First-principles data

| formula | symmetry | method | result |
|---|---|---|---|
| CaPd4In6 | P-6m2 | DFT (r2SCAN) | unscreened plasma energy of free electrons 5.32 eV; least unscreened plasma energy over polarisations 4.43 eV; lowest plasmon 10.94 eV; plasmonic quality −ε1/ε2 at 633 nm 1.0; sunlight absorbed by an opaque piece 27 %; daylight through a 10 nm film 31 % |
| Fr2K(CO3)2 | C2/m | DFT (r2SCAN) | interband ε2 (0.5 eV) 0.00; interband ε2 (0.75 eV) 0.00; interband ε2 (1 eV) 0.00; interband ε2 (1.25 eV) 0.07; interband ε2 (1.5 eV) 3.1; interband ε2 (2 eV) 0.78 |
| Ti2TaIn | P4/mmm | DFT (r2SCAN) | states at the Fermi level 0.65 per eV per atom |
| BaSrCuS3 | Cmcm | r2SCAN+rVV10 | nearest neighbours (Cu–S) 2.32 Å; nearest neighbours (Sr–S) 2.89 Å; nearest neighbours (Ba–S) 3.14 Å |
| Y3Au7Sn3 | P63/m | DFT (r2SCAN) | colour CIELAB (L*) 79; colour CIELAB (a*) 1; colour CIELAB (b*) 1; colour CIELAB (C*) 2 |
| Na3NpGe2Te6 | C2/m | r2SCAN+rVV10 | sizes of spin moments (with spin-orbit coupling, Np) 3.06 μB; net spin moment (with spin-orbit coupling) 2.65 μB per formula unit |
| K2ZnMnCl6 | R-3 | r2SCAN+U shifted to the HSE06 gap | onset of direct absorption at 1 per μm 4.80 eV; calculated onset above band gap 1.00 eV; onset of direct absorption at 10 per μm 5.17 eV; direct absorption at 589 nm 0.00 per μm; efficiency of an ideal solar cell 0.5 μm thick by direct absorption 0.0 % |
| ordered Ba0.25Sr0.25Ca0.5Au | R-3m | DFT (r2SCAN) | interband ε2 (3 eV) 6.2; interband ε2 (5 eV) 5.3 |